First-principles data

According to optB88-vdW//rev-vdW-DF2, SiH₂OC(CH₃)(CHC(CH₃)(O))* → acac* + SiH₂* on Co/Si-terminated CoSi(100) (acac: acetylacetonate) (remark: not checked against measurements) has a ΔE_r (each adsorbed species calculated separately) of 0.65 eV.

At the r2SCAN level, Co on Hf's site in HfZrO4 (Pc) (net spin 4 μB at charge +1 and 5 μB at charge 0, in a metastable form at charge +1) (remark: the same atoms are lower as another defect; may be a broken-symmetry spin state; a lower electronic state was found; the spin is unsure; such energies were too low in their lab check) shows a vertical optical emission energy, conduction band to defect, charge +1 before capture of 3.30 eV.

According to PBEsol ΔSCF on HSE06+D3(BJ) geometries, an S atom (bonded to 3 Mo at 2.38 to 2.39 Å; 1.6 Å into the monolayer MoS2 from the interface) in a stack of a-HfO₂/1L-MoS₂ heterostructure (remark: atoms' shifts narrowly missed their lab check; one small model of the interface) has a core-level S 2p binding-energy shift (relative to the mean line inside the monolayer MoS2) of 0.01 eV, an initial-state part of the S 2p shift (relative to the mean line inside the monolayer MoS2) of 0.01 eV and a final-state (screening) part of the S 2p shift (relative to the mean line inside the monolayer MoS2) of 0.00 eV.

At the r2SCAN level, an O atom (bonded to 1 In, 1 Ga and 1 Zn; to 1 In, 1 Ga and 2 Zn without the defect; 3.93 Å from the defect) at an O vacancy holding two H (charge 0; as two H on metals; the missing O was bonded to 4 In; nearest metals In at 1.9 Å, In at 2.4 Å, In at 2.6 Å, In at 3.5 Å and In at 3.6 Å) in amorphous In-Ga-Zn oxide (In:Ga:Zn = 2:1:1) (remark: such values missed their lab check; a learned potential made the glass; includes a lasting rearrangement of the glass) shows a ¹⁷O quadrupole coupling constant (C_Q) of 4.51 MHz and an EFG asymmetry parameter η of 0.84.

At the PBEsol on r2SCAN geometries level, an extra Ru atom in hydrogenated amorphous carbon (a-C:H) with 36% H (charge +2, Fermi level at mid-gap, mean over cells' lowest sites) (remark: not checked against measurements; the glass is a bond-switching model) shows a solution energy with bulk ruthenium as the reference state of 5.26 eV and a solution energy relative to an isolated Ru atom of -2.50 eV.

At the r2SCAN+rVV10 level, the reaction Si-N + H2 → Si-H + H-N of one molecule with one Si-N bond in amorphous SiOCN with 11% H (modelled as Si40O40N18C10H14) (at one 1.75 Å bond picked for a low product, with the attacked Si bonded to 2 O and 2 N, and the leaving N to 3 Si at angles of 125° and 126° to the bond) (remark: barely checked against measurements; the glass is a bond-switching model; probably about 0.2 eV too low, to judge by coupled cluster on molecules) shows an E(TS) − E(free molecule) − E(empty glass) of 2.26 eV and a transition-state energy above the molecule's lowest state beside the bond of 2.40 eV.

According to r2SCAN+rVV10, wurtzite AlN carrying Mg on the cation sublattice at 2.08% site occupancy and O on the anion sublattice at 2.08% site occupancy (stress-free, Al₄₇MgN₄₇O SQS supercell, one configuration, monodomain) (remark: not checked against measurements) has an e33 piezoelectric coefficient of 1.53 C m⁻², an e31 piezoelectric coefficient of -0.61 C m⁻², an e15 piezoelectric coefficient of -0.32 C m⁻² and an e31,f of -1.05 C m⁻².

At the HSE06 on r2SCAN geometries level, a Ga atom (neighbours O at 1.86, 1.87, 1.88 and 1.89 Å; nearest metal Ga at 3.10 Å; 4.35 Å from the defect) at an O vacancy holding one H (charge 0; as H on metal; the missing O was bonded to 2 In and 1 Ga; nearest metals In at 2.0 Å, Zn at 2.2 Å, Zn at 2.6 Å, Zn at 2.7 Å and Ga at 2.9 Å) in amorphous InGaZnO4 (cooled at 270 K/ps) (remark: a learned potential made the glass; it may ionize in a larger cell) shows a s-orbital spin population in the atom's PAW sphere of 0.002 electrons, a p-projected spin density integrated over the atomic PAW sphere of 0.001 electrons and a d spin density integrated over the atom's PAW sphere of 0.000 electrons.

At the r2SCAN+rVV10//rev-vdW-DF2 level, SiCl₃_ads on molybdenum (321) (remark: the same calculation in rev-vdW-DF2 missed its lab check; some starts fell apart, so it may be short-lived) shows an E_f [HCl(g)/SiH₄(g)/H₂(g) reference] of -3.85 eV.

According to r2SCAN+rVV10, polar orthorhombic (Pca21) ZrO₂ with Y on 6.25% of the cation sites and Ta on 6.25% of the cation sites ((001)-oriented film at +2% epitaxial strain, biaxial, one Zr₂₈Y₂Ta₂O₆₄ special quasirandom structure, uniform switching in which polar layers become spacers and vice versa) (remark: not checked against measurements) has a ΔE between final and initial polarization states, E_final − E_initial, with dopants kept on their original sites of -2.1 meV per formula unit and a ferroelectric polarization P_s along c, half of the total reversal 2P_s of 44.6 μC cm⁻².

At the transition-state theory on PBE0-D3(BJ) level, the gas-phase reaction SbH2(NiPr2) → SbH + HNiPr2 (remark: not checked against measurements; the products need a change of spin) shows a log10[k∞(200 °C)/s⁻¹] of -4.1, a log10[k∞(300 °C)/s⁻¹] of -1.1 and a log10[k∞(400 °C)/s⁻¹] of 1.0.

According to HSE06 ΔSCF on r2SCAN+rVV10 geometries, a Cl atom (bonded to H, and to Si of the surface) of intact adsorbed HCl on bare β-Si₃N₄ (0001) surface (surface coverage 0.67 nm⁻²) (remark: not checked against measurements; the surface is metastable, as it has a lower form; at best metastable, as a reacted form is lower) has an E_B(Cl 2p3/2) − E_B(Cl 2p3/2, Cl bonded to H in HCl gas) of 0.39 eV.

At the harmonic transition-state theory on rev-vdW-DF2 level, the SiH₂Cl* → SiHCl* + H* step on the Si-terminated RhSi(011) slab (MnP prototype, axes b < a < c) (remark: this method missed its lab check on barriers) shows a log10 k_f(200 °C) in s⁻¹ of 9.8, a log10 k_f(300 °C) in s⁻¹ of 10.4, a log10 k_f(400 °C) in s⁻¹ of 10.9 and a log10 of the reverse rate constant in s⁻¹ at 300 °C, per site at unit coverages of 9.4.

According to harmonic transition-state theory on optB88-vdW//rev-vdW-DF2, the reaction SiCH3* + H* → CH4* + Si* on Si-terminated ZrSi2(021) (axes c < a < b) (remark: the same calculation in rev-vdW-DF2 missed its lab check on barriers) has a common logarithm of the rate constant of the forward reaction in s⁻¹ per site, at 200 °C and unit coverages of -12.4, a common logarithm of the rate constant of the forward reaction in s⁻¹ per site, at 300 °C and unit coverages of -7.9, a common logarithm of the rate constant of the forward reaction in s⁻¹ per site, at 400 °C and unit coverages of -4.7 and a log10 of the reverse rate constant in s⁻¹ at 300 °C, per site at unit coverages of -5.8.

According to harmonic transition-state theory on r2SCAN+rVV10//rev-vdW-DF2, the surface reaction CH₃CC_ads → CH₂CC_ads + H_ads on IrAl(110), Al/Ir termination (remark: the same calculation in rev-vdW-DF2 missed its lab check on barriers) has a log10 k_f(200 °C) in s⁻¹ of 3.2, a log10 k_f(300 °C) in s⁻¹ of 4.9, a log10 k_f(400 °C) in s⁻¹ of 6.1 and a log10 of the reverse rate constant in s⁻¹ at 300 °C, per site at unit coverages of 3.9.

According to RPBE//rev-vdW-DF2, the reaction Ir(acac)2* + O* → Ir(acac)* + CH3C(O)2CHC(CH3)O* on Ir(111) (acac: acetylacetonate) (remark: the saddle is only one stage's, and another may be higher; a lower path, on which other bonds change too, may exist; a much lower path may exist; DFT didn't follow the whole path) has an E_act vs. separately adsorbed reactants of 2.66 eV.

At the rev-vdW-DF2//r2SCAN+rVV10 level, the reaction SiHCl(g) → SiHCl* (addition to dangling bonds; the Si atom bridges the two sites) at an atom of a step's edge and a top atom bonded to it (bare Si and bare C) on otherwise H-terminated 4H-SiC(0001̄) with bilayer steps (2.62 nm² surface cell) (remark: not checked against measurements; other bonds change too) shows a reaction energy relative to the separated reactants of -2.97 eV.

According to ωB97X-D3(BJ), the gas-phase oxygen transfer CoCp(CO) + N2O → CoOCp(CO) + N2 has a transition-state entropy at 298 K and 1 bar (relative to the separated reactants, triplet path, step 2 of 2) of -140.8 J/(mol K) and a zero-point contribution to the transition-state enthalpy (relative to the separated reactants, triplet path, step 2 of 2) of -5.3 kJ/mol.

According to ωB97X-D3(BJ), the transition state of the gas-phase oxidative addition IrCl(CO)3 + H2O → IrH(OH)Cl(CO)3 (singlet path) has an imaginary-mode wavenumber (magnitude) of 1403 1/cm and a sum of Hirshfeld atomic charges Σq over the fragment from reactant 1 of 0.08 e.

At the PBEsol on HSE06 geometries level, C on O's site with added H (charge +4; spin moment 1 μB; 0.4 Å into the amorphous InGaZnO4 from the interface; nearest its centre are C at 0.5 Å, H at 0.5 Å and O at 1.6 Å) in a stack of a-Al₂O₃/a-InGaZnO₄ stack (remark: atoms' shifts narrowly missed their lab check; one small model of the interface; includes a wider rearrangement of the stack; atoms move off their sites; a lower structure may be missing) shows an initial-state contribution to the defect-induced Ga 2p binding-energy shift of an atom 2.9 Å from the defect's center of 1.10 eV, an initial-state contribution to the defect-induced Al 2p binding-energy shift of an atom 2.9 Å from the defect's center of 0.82 eV, a defect-induced O 1s core-level binding energy shift (initial-state approximation, single atom at 3.0 Å from the defect centre, lower-valued of 2 groups there) of 0.74 eV, a defect-induced chemical shift of the oxygen 1s binding energy (initial state, one atom, higher-valued of 2 environments at 3.0 Å from the defect centre) of 1.34 eV, an initial-state contribution to the defect-induced Ga 2p binding-energy shift of an atom 3.1 Å from the defect's center of 1.04 eV and an initial-state contribution to the defect-induced Ga 2p binding-energy shift of an atom 3.2 Å from the defect's center of 1.10 eV.

At the r2SCAN level, As substituting for Al in α-alumina (R3̄c) (charge +2, atom: O with 1 As at 1.80 Å and 3 Al at 1.93 to 2.12 Å, 1.8 Å from the defect) shows a net Bader charge on O in the ground state of -1.43 e and a defect-induced change in the Bader charge on oxygen of 0.24 e.

At the RPBE//r2SCAN+rVV10 level, the reaction O(surface) + 2 HCl(g) → 2 Cl(surface) + H2O(g) on surface obtained from bare rutile SnO₂(110) by removing 0.8 O per nm² and incorporating 2 Cl for every O lost (1.29 nm² surface cell) (remark: not checked against measurements; sensitive to the slab's thickness) shows a ΔE_r averaged over coverage from 0 to this value of -1.35 eV.

At the r2SCAN+rVV10//rev-vdW-DF2 level, the reaction CH2C* → CHC* + H* on W(110) (remark: the same calculation in rev-vdW-DF2 missed its lab check) shows an activation barrier relative to the adsorbed reactant of 0.11 eV.

According to PBE0-D3(BJ)//ωB97X-D3(BJ), the gas-phase dissociation Ge(OMe)4 → Ge(OMe)3 + OCH3 (remark: not checked against measurements) has an energy required to break the bond at T = 0 K of 3.61 eV.

According to r2SCAN+rVV10, pseudomorphic V on clean TiC(100) (remark: this method missed its lab check on wetting) has a formation energy per atom of monolayer 1 relative to the unstrained bulk metal (negative = wetting) of 0.73 eV, an energy per atom to add ML 2, referenced to strain-free bulk metal of -0.17 eV, an energy per atom to add ML 3, referenced to strain-free bulk metal of -0.14 eV, a Δγ for the first monolayer, bulk-metal reference of 1.26 J m-2 and an energy released per atom on forming the first monolayer from free gas-phase atoms (positive if exothermic) of 4.18 eV.

At the r2SCAN+rVV10 level, the reaction [C6H5N]H* + RuO4 → [C6H5N]ORuO2(OH)* at a full inhibitor layer of aniline (bound by aniline → C6H6N* + ½ H2; 5.4 per nm²) on bare (111) face of copper (1.48 nm² supercell) shows a H–O distance between the reacting atoms in the transition state of 1.70 angstrom, a C–O distance between the reacting atoms in the transition state of 1.79 angstrom and a C–H distance between the reacting atoms in the transition state of 1.13 angstrom.

At the PBEsol on r2SCAN+rVV10 geometries level, a Pca2_1 HfO₂ (011) slab in vacuum (8 cation layers) (polar c axis, 1×2 supercell, 3 OH⁻ adsorbed on the positive surface and as many H⁺ on the negative surface per 74 Å² cell) (remark: not checked against measurements; includes the effect of the field from its faces' net charge; it may have no barrier to the lower form; rough, as the bare film leaves this phase; only metastable) shows a reaction energy relative to the bare film per pair of charges added to the surfaces, with uptake of H₂O (negative if favorable) of -0.941 eV.

At the HSE06-D3(BJ)//r2SCAN+rVV10 level, a full inhibitor layer of bis(dimethylamino)dimethylsilane (bound by SiMe2(NMe2)2 + H* → SiC4H12N* + C2H7N) on amorphous TiO2 with 4.1 OH per nm² (1.46 nm² cell, 2.0 molecules per nm²) (remark: r2SCAN+rVV10 missed its lab check on layers' densities and losses; one patch of a glass that a learned potential made) shows a mean ΔE_rxn per molecule of -1.45 eV and a reaction energy for reinstating the most weakly bound molecule in the layer of -1.25 eV.

According to LAK on r2SCAN geometries, Ti-doped InGaZnO₄ (R3m, 25% of Ga sites substituted, 3.1×10²¹ cm⁻³) (layered Ga/Zn ordering, periodically repeated neutral impurities, r2SCAN lattice of the pure host crystal, spin-orbit coupling not included) (remark: not checked against measurements; dopant states pin the Fermi level, so the carrier count is an estimate) has a mean energy of the second-lowest minority-spin Ti d level in the conduction band (above the valence band edge) of 4.46 eV, a bottom of the second-lowest minority-spin Ti d level in the conduction band (above the valence band edge) of 4.19 eV, a top of the second-lowest minority-spin Ti d level in the conduction band (above the valence band edge) of 4.77 eV, a filling of the second-lowest minority-spin Ti d level in the conduction band of 0.0 % and a share on Ti of the second-lowest minority-spin Ti d level in the conduction band of 77 %.

At the harmonic transition-state theory on RPBE//rev-vdW-DF2 level, CH₃CCH(ads) → CH₂CCH(ads) + H(ads) on Si-terminated TaSi₂(101̄2) shows a log10 k_f(200 °C) in s⁻¹ of 4.1, a log10 k_f(300 °C) in s⁻¹ of 5.5, a log10 k_f(400 °C) in s⁻¹ of 6.6 and a base-10 logarithm of the reactive sticking coefficient at 300 °C of 0.0.

At the G0W0 from r2SCAN + r2SCAN+rVV10 relaxation energies level, Br substituting for S in 2H-molybdenum disulfide (remark: not converged with the cell's size; not checked against measurements) shows a trap level E_t − E_v (0/+1) of 0.95 eV.

At the B2GP-PLYP-D3(BJ)//ωB97X-D3(BJ) level, the gas-phase dissociative ionization e⁻ + PhPO3H2 → Ph⁺ + PO(OH)2 + 2 e⁻ (parent molecule: phenylphosphonic acid) (remark: not checked against measurements) shows a thermodynamic energy threshold E_thr at 0 K of 12.53 eV.